Simulation summary

With PBE0-D3(BJ)/SMD//B3LYP-D4 with no outer waters, we obtain for the aqueous conversion of [Zr(H2PO2)(OH)3(H2O)2] (distorted octahedral, singlet, ligand bound by 1 O) to [Zr(H2PO2)(OH)3(H2O)] (trigonal bipyramidal, singlet, ligand bound by 1 O) (balanced by liquid water; ligand, in any protonation state: hypophosphite) (remark: not checked against measurements) a ΔG° at 25 °C of 18.9 kJ/mol.
Calculations on the aqueous conversion of [Mn(C2H6O7P2)(H2O)4] (octahedral, sextet, ligand bound by 2 phosphoryl O, protonated at alcohol O and phosphoryl O ×2) to [Mn(C2H6O7P2)(H2O)5] (octahedral, sextet, ligand bound by 1 phosphoryl O, protonated at alcohol O and phosphoryl O ×2) (balanced by liquid water; ligand, in any protonation state: 1-hydroxyethane-1,1-diphosphonate) with PBE0-D3(BJ)/SMD//B3LYP-D4 with no outer waters (remark: not checked against measurements) yield a ΔG° at 25 °C of 18.7 kJ/mol.
Calculations on the aqueous conversion of [Co(SO4)(OH)(H2O)4]⁻ (octahedral, quartet, ligand bound by 1 sulfuryl O) to [Co(SO4)(OH)(H2O)3]⁻ (trigonal bipyramidal, quartet, ligand bound by 1 sulfuryl O) (balanced by liquid water; ligand, in any protonation state: sulfate) with ωB97M-V/SMD//B3LYP-D4 with no outer waters (remark: not checked against measurements) yield a ΔG° at 25 °C of 3.1 kJ/mol.
Calculations on the aqueous conversion of [Sr(H3SiO4)(H2O)6]⁺ (dodecahedral, singlet, ligand bound by 1 O and 1 OH, protonated at O ×2 and coordinated O) to [Sr(H3SiO4)(H2O)7]⁺ (dodecahedral, singlet, ligand bound by 1 O, protonated at O ×3) (balanced by liquid water; ligand, in any protonation state: silicate) with ωB97M-V/SMD//B3LYP-D4 with 12 explicit outer waters and a learned potential's vibrations (remark: not checked against measurements; unsure by about 10 kJ/mol) yield a ΔG° at 25 °C of 10.0 kJ/mol.
Calculations on the aqueous conversion of [Ce(H2PO4)(H2O)8]³⁺ (tricapped trigonal prismatic, singlet, ligand bound by 1 phosphoryl O, protonated at phosphoryl O ×2) to [Ce(H3PO4)(OH)(H2O)6]³⁺ (square antiprismatic, singlet, ligand bound by 1 phosphoryl O, protonated at phosphoryl O ×3) (balanced by liquid water; ligand, in any protonation state: phosphate) with PBE0-D3(BJ)/SMD//B3LYP-D4 with no outer waters (remark: not checked against measurements) yield a ΔG° at 25 °C of -9.6 kJ/mol.
Calculations on the aqueous conversion of [Sb(OH)2(H2O)2]⁺ (seesaw, singlet) to [Sb(OH)2(H2O)]⁺ (trigonal pyramidal, singlet) (equation balanced using liquid H2O) with PBE0-D3(BJ)/SMD//B3LYP-D4 with no outer waters (remark: not checked against measurements) yield a ΔG° at 25 °C of 12.2 kJ/mol.
With r2SCAN-D4/SMD//B3LYP-D4 with no outer waters, we obtain for the aqueous conversion of [BiF(OH)(H2O)3]⁺ (distorted square pyramidal, singlet) to [BiF(OH)(H2O)2]⁺ (seesaw, singlet) (equation balanced using liquid H2O) (remark: not checked against measurements) a ΔG° at 25 °C of 4.2 kJ/mol.
With PBE0-D3(BJ)/SMD//B3LYP-D4 with no outer waters, we obtain for the aqueous conversion of [Ta(O2)2(OH)3]²⁻ (distorted pentagonal bipyramidal, singlet, ligand bound by 4 O) to [Ta(HO2)(O2)(OH)4]²⁻ (pentagonal bipyramidal, singlet, ligand bound by 3 O, protonated at O) (balanced by liquid water; ligand, in any protonation state: peroxide) (remark: not checked against measurements) a ΔG° at 25 °C of 21.7 kJ/mol.
With LC-ωPBE-D3(BJ)/SMD//B3LYP-D4 with no outer waters, we obtain for the aqueous conversion of [SnCl(OH)3(H2O)2] (distorted octahedral, singlet) to [SnCl(OH)3(H2O)] (trigonal bipyramidal, singlet) (balanced by liquid water) (remark: not checked against measurements) a ΔG° at 25 °C of 0.4 kJ/mol.
With PBE0-D3(BJ)/SMD//B3LYP-D4 with no outer waters, we obtain for the aqueous conversion of [Fe(C6H4O2)2(H2O)2]⁻ (distorted octahedral, sextet, ligand bound by 4 phenolic O) to [Fe(C6H4O2)(C6H5O2)(OH)(H2O)]⁻ (square pyramidal, sextet, ligand bound by 3 phenolic O, protonated at phenolic O) (balanced by liquid water; ligand, in any protonation state: catecholate) (remark: not checked against measurements) a ΔG° at 25 °C of 12.4 kJ/mol.
Calculations on the aqueous conversion of [Zn(NH3)(OH)(H2O)3]⁺ (trigonal bipyramidal, singlet) to [Zn(NH3)(OH)(H2O)2]⁺ (tetrahedral, singlet) (equation balanced using liquid H2O) with PBE0-D3(BJ)/SMD//B3LYP-D4 with no outer waters (remark: not checked against measurements) yield a ΔG° at 25 °C of -4.6 kJ/mol.
With r2SCAN-D4/SMD//B3LYP-D4 with no outer waters, we obtain for the aqueous conversion of [Pb(C2H4NO2)(H2O)3]⁺ (roughly square pyramidal, singlet, ligand bound by 1 amine N and 1 carboxyl O) to [Pb(C2H4NO2)(H2O)]⁺ (trigonal pyramidal, singlet, ligand bound by 1 amine N and 1 carboxyl O) (balanced by liquid water; ligand, in any protonation state: glycinate) (remark: not checked against measurements) a ΔG° at 25 °C of -4.0 kJ/mol.